Computed values

tetragonal PdFe [P4/mmm], keeping the NiFe lattice by PBE → lowest optical phonon at the zone centre (negative if imaginary) 233.8 cm⁻¹